DFT results

- Al (space group Fm-3m), Br migration by the interstitial mechanism, under 1 bar each of HBr and H2, as if the solution stayed dilute and no compound formed: r2SCAN + harmonic transition-state theory (remark: not checked against measurements; the small cell strains the interstitial, raising its energy; the small cell strains the saddle, raising its energy; the barrier differs much at the rougher settings that chose the path) common logarithm of the permeability coefficient in atoms per metre per second at 100 °C -61.0, common logarithm of the permeability coefficient in atoms per metre per second at 400 °C -26.0, common logarithm of the permeability coefficient in atoms per metre per second at 800 °C -9.6
- tantalum (space group Im-3m), interstitial S (S_{i}) diffusion, p(S2) = 1 bar, dilute-solution approximation, compound formation neglected: RPBE + harmonic transition-state theory on rescaled r2SCAN geometries and vibrations (remark: not checked against measurements; beyond the dilute limit, so only a formal value) common logarithm of the permeability coefficient in atoms per metre per second at 100 °C 8.1, common logarithm of the permeability coefficient in atoms per metre per second at 400 °C 12.2
- platinum dialuminide (space group Fm-3m), interstitial S (S_{i}) diffusion, ground state S on a Pt site with the Pt atom pushed out, 1 bar S2, dilute limit, no compound formation: r2SCAN+rVV10 + harmonic transition-state theory on rescaled r2SCAN geometries and vibrations (remark: not checked against measurements; the lowest interstitial has a host atom off its site, which may take a high barrier to reach; in the undisturbed crystal it would dissolve less, bind to vacancies much more strongly and perhaps move faster; beyond the dilute limit, so only a formal value) common logarithm of the permeability coefficient in atoms per metre per second at 100 °C -1.1, common logarithm of the permeability coefficient in atoms per metre per second at 400 °C 7.3, common logarithm of the permeability coefficient in atoms per metre per second at 800 °C 11.2
- zirconium diboride (space group P6/mmm), interstitial F (F_{i}) diffusion, direction of highest diffusivity, in the (001) plane, exposed to F2 at 1 bar, treated as a dilute solid solution with no compound precipitation: PBEsol + harmonic transition-state theory on rescaled r2SCAN geometries and vibrations (remark: not checked against measurements) common logarithm of the permeability coefficient in atoms per metre per second at 100 °C -38.8, common logarithm of the permeability coefficient in atoms per metre per second at 400 °C -13.7, common logarithm of the permeability coefficient in atoms per metre per second at 800 °C -1.9
- Ti2AlC (space group P63/mmc), interstitial P (P_{i}) diffusion, direction of highest diffusivity, in the (001) plane, exposed to P2 at 1 bar, treated as a dilute solid solution with no compound precipitation: r2SCAN + harmonic transition-state theory (remark: not checked against measurements; beyond the dilute limit, so only a formal value) common logarithm of the permeability coefficient in atoms per metre per second at 100 °C 30.9, common logarithm of the permeability coefficient in atoms per metre per second at 400 °C 25.1, common logarithm of the permeability coefficient in atoms per metre per second at 800 °C 22.4
- niobium disilicide (space group P6222), interstitial B (B_{i}) diffusion, along the fastest axis, parallel to the (001) plane, B2H6 and H2 partial pressures of 1 bar each, dilute-solution approximation, compound formation neglected: r2SCAN+rVV10 + harmonic transition-state theory on rescaled r2SCAN geometries and vibrations (remark: not checked against measurements; beyond the dilute limit, so only a formal value) common logarithm of the permeability coefficient in atoms per metre per second at 400 °C 5.2, common logarithm of the permeability coefficient in atoms per metre per second at 800 °C 13.7
- iridium oxide (space group P42/mnm), interstitial B (B_{i}) diffusion, ∥ [001] (fastest axis), P_B2H6 = P_H2 = 1 bar, dilute behavior assumed, formation of compound phases excluded: r2SCAN+rVV10 + harmonic transition-state theory on rescaled r2SCAN geometries and vibrations (remark: not checked against measurements; beyond the dilute limit, so only a formal value) common logarithm of the permeability coefficient in atoms per metre per second at 100 °C 15.7, common logarithm of the permeability coefficient in atoms per metre per second at 400 °C 21.0, common logarithm of the permeability coefficient in atoms per metre per second at 800 °C 23.6
- Mo3Si (space group Pm-3n), Br migration by the interstitial mechanism, under 1 bar each of HBr and H2, as if the solution stayed dilute and no compound formed: RPBE + harmonic transition-state theory on rescaled r2SCAN geometries and vibrations (remark: not checked against measurements; the small cell strains the interstitial, raising its energy; the small cell strains the saddle, raising its energy) common logarithm of the permeability coefficient in atoms per metre per second at 100 °C -123.7, common logarithm of the permeability coefficient in atoms per metre per second at 400 °C -61.2, common logarithm of the permeability coefficient in atoms per metre per second at 800 °C -32.2
- cobalt monosilicide (space group P213), interstitial S (S_{i}) diffusion, p(S2) = 1 bar, dilute-solution approximation, compound formation neglected: r2SCAN + harmonic transition-state theory (remark: not checked against measurements; the small cell strains the interstitial, raising its energy; the small cell strains the saddle, raising its energy) common logarithm of the permeability coefficient in atoms per metre per second at 100 °C -76.5, common logarithm of the permeability coefficient in atoms per metre per second at 400 °C -35.2, common logarithm of the permeability coefficient in atoms per metre per second at 800 °C -16.0
- hafnium (space group P63/mmc), interstitial F (F_{i}) diffusion, highest-D direction, near-isotropic, exposed to F2 at 1 bar, Henrian behavior and no compound precipitation assumed: r2SCAN + harmonic transition-state theory (remark: not checked against measurements; beyond the dilute limit, so only a formal value) common logarithm of the permeability coefficient in atoms per metre per second at 100 °C 50.8, common logarithm of the permeability coefficient in atoms per metre per second at 400 °C 36.3, common logarithm of the permeability coefficient in atoms per metre per second at 800 °C 29.6
- WC (space group P-6m2), P migration by the interstitial mechanism, at rest P takes a site of C and pushes that atom out, in the fastest direction, within the (001) plane, under 1 bar of P2, as if the solution stayed dilute and no compound formed: RPBE + harmonic transition-state theory on rescaled r2SCAN geometries and vibrations (remark: not checked against measurements; the small cell strains the interstitial, raising its energy; the small cell strains the saddle, raising its energy; the barrier within one plane is at rougher settings; one saddle of the network is mostly a move of host atoms, with an assumed prefactor; one hop wasn't confirmed by a DFT saddle, so a barrier may be higher) common logarithm of the permeability coefficient in atoms per metre per second at 100 °C -81.3, common logarithm of the permeability coefficient in atoms per metre per second at 400 °C -37.4, common logarithm of the permeability coefficient in atoms per metre per second at 800 °C -17.0
- titanium disilicide (space group Cmcm), interstitial I (I_{i}) diffusion, in its stable configuration I displaces Si and occupies its site, along [001], where diffusion is fastest, I2 pressure of 1 bar, dilute limit assumed, compound formation neglected: PBEsol + harmonic transition-state theory on rescaled r2SCAN geometries and vibrations (remark: not checked against measurements; the lowest interstitial has a host atom off its site, which may take a high barrier to reach; the small cell strains the interstitial, raising its energy; the small cell strains the saddle, raising its energy; a lower path may have been missed; reaching this path from the most stable site may cost more) common logarithm of the permeability coefficient in atoms per metre per second at 100 °C -127.3, common logarithm of the permeability coefficient in atoms per metre per second at 400 °C -63.1, common logarithm of the permeability coefficient in atoms per metre per second at 800 °C -33.2
- tantalum nitride (space group P-6m2), interstitial Br (Br_{i}) diffusion, in its stable configuration Br displaces N and occupies its site, along [001], where diffusion is fastest, HBr and H2 partial pressures of 1 bar each, dilute limit assumed, compound formation neglected: RPBE + harmonic transition-state theory on rescaled r2SCAN geometries and vibrations (remark: not checked against measurements; the small cell strains the interstitial, raising its energy; the small cell strains the saddle, raising its energy; a lower path may have been missed; reaching this path from the most stable site may cost more) common logarithm of the permeability coefficient in atoms per metre per second at 100 °C -211.8, common logarithm of the permeability coefficient in atoms per metre per second at 400 °C -110.1, common logarithm of the permeability coefficient in atoms per metre per second at 800 °C -62.9
- rhenium (space group P63/mmc), interstitial N (N_{i}) diffusion, ∥ [001] (fastest axis), P_NH3 = P_H2 = 1 bar, dilute behavior assumed, formation of compound phases excluded: r2SCAN + harmonic transition-state theory (remark: this method missed its lab check on diffusivities) common logarithm of the permeability coefficient in atoms per metre per second at 100 °C -13.8, common logarithm of the permeability coefficient in atoms per metre per second at 400 °C 3.4, common logarithm of the permeability coefficient in atoms per metre per second at 800 °C 11.6
- RuTi (space group Pm-3m), interstitial O (O_{i}) diffusion, p(O2) = 1 bar, dilute-solution approximation, compound formation neglected: r2SCAN + harmonic transition-state theory (remark: not checked against measurements; beyond the dilute limit, so only a formal value) common logarithm of the permeability coefficient in atoms per metre per second at 100 °C 13.8, common logarithm of the permeability coefficient in atoms per metre per second at 400 °C 15.8, common logarithm of the permeability coefficient in atoms per metre per second at 800 °C 16.8
- Pd2Si (space group P-62m), He migration by the interstitial mechanism, in the fastest direction, within the (001) plane, under 1 bar of He, as if the solution stayed dilute and no compound formed: r2SCAN+rVV10 + harmonic transition-state theory on rescaled r2SCAN geometries and vibrations (remark: not checked against measurements) common logarithm of the permeability coefficient in atoms per metre per second at 100 °C -39.6, common logarithm of the permeability coefficient in atoms per metre per second at 400 °C -14.9, common logarithm of the permeability coefficient in atoms per metre per second at 800 °C -3.4
- gold (space group Fm-3m), interstitial Cl (Cl_{i}) diffusion, p(HCl) = p(H2) = 1 bar, assuming a dilute solution and no compound formation: RPBE + harmonic transition-state theory on rescaled r2SCAN geometries and vibrations (remark: not checked against measurements; the small cell strains the interstitial, raising its energy; the small cell strains the saddle, raising its energy; the barrier differs much at the rougher settings that chose the path) common logarithm of the permeability coefficient in atoms per metre per second at 100 °C -40.9, common logarithm of the permeability coefficient in atoms per metre per second at 400 °C -14.6, common logarithm of the permeability coefficient in atoms per metre per second at 800 °C -2.3
- Nb (space group Im-3m), Cl migration by the interstitial mechanism, under 1 bar of Cl2, as if the solution stayed dilute and no compound formed: r2SCAN+rVV10 + harmonic transition-state theory on rescaled r2SCAN geometries and vibrations (remark: not checked against measurements) common logarithm of the permeability coefficient in atoms per metre per second at 100 °C -4.6, common logarithm of the permeability coefficient in atoms per metre per second at 400 °C 5.2, common logarithm of the permeability coefficient in atoms per metre per second at 800 °C 9.9